First-principles data

Formula	Symmetry	Case	Functional	Average DOS within approximately ±0.2 eV of the Fermi level [states/eV per atom]
Ca1 Co1 Zn3	Pm-3m, cubic	-	DFT (PBEsol)	0.441
Cu1 Ge2 Ni5	R-3m, rhombohedral	-	HSE06 hybrid DFT	0.419
Ag2 Al1 Ca1 Se4	I222, orthorhombic	keeping the BaAg2AlSe4 lattice	r2SCAN meta-GGA	0.334
ordered Hf0.5Ti1.5N	P4mm, tetragonal	uniaxial [001] strain of +1.5%	vdW-DF3-opt2	0.505